amorphous WO3, reaction W-O + H2S → W-SH + H-O of one molecule with one W-O bond, at one 1.81 Å bond picked as typical, with the attacked W bonded to 4 O, and the leaving O to 2 W at an angle of 124° to the bond by r2SCAN+rVV10 (remark: a learned potential made the glass; its cells are open ones, with large voids; the attacked bond doesn't fully break) => zero-point correction to ETS, with the free gas and the empty glass as reference 0.00 eV, ZPE correction to the reaction energy (from the gas-phase molecule and pristine glass) 0.15 eV
pristine Cu(111), Hf atom (bonded to 4 O, and to 2 Cu of the surface) of intact adsorbed Hf(OtBu)4, coverage 0.67 per nm² by r2SCAN ΔSCF on r2SCAN+rVV10 geometries (remark: not checked against measurements; less sure for a transition metal in a compound) => core-level Hf 4f7/2 binding-energy shift (relative to Hf bonded to 4 O in gaseous Hf(OtBu)4, after adding the adsorbate-free surface's work function) -0.25 eV, initial-state part of the Hf 4f7/2 shift (relative to Hf bonded to 4 O in gaseous Hf(OtBu)4, after adding the adsorbate-free surface's work function) 1.87 eV, final-state (screening) part of the Hf 4f7/2 shift (relative to Hf bonded to 4 O in gaseous Hf(OtBu)4, after adding the adsorbate-free surface's work function) -2.12 eV
trigonal V2N in P-31m, Rh impurity, rich limits set by the pure elements or spontaneous vacancies, ignoring other compounds by optB86b-vdW on r2SCAN geometries (remark: not checked against measurements) => V-rich equilibrium activation enthalpy of interstitial diffusion, with its most stable site as the zero of energy 4.01 eV, N-rich equilibrium activation enthalpy of interstitial diffusion, with its most stable site as the zero of energy 5.65 eV
aqueous cleavage of the Ti-N bond of Ti(OOH)(OH)2-NHTi(OH)3 (a cluster model of titanium nitride in peroxide) by HO2⁻ (keeping its O-O bond), 3 further explicit waters, etchant at 1 mol/L, a path on which the metal first binds the new group by PBE0-D3(BJ)/SMD//B3LYP-D4 (remark: this method missed its lab check; includes the metal's uptake of water; the metal may hold too few waters; forms with a further bridge, which can be much lower, were left out) => Gibbs energy of the fourth intermediate relative to the separated reactants, with the bond whole and a new group other than water on the metal, 25 °C -104.4 kJ/mol, TS4 Gibbs energy ΔG referenced to the separate reactants at 25 °C (Ti–N bond rupture) -59.4 kJ/mol, relative Gibbs energy of the post-reaction complex (25 °C, separated reactants as zero) -141.5 kJ/mol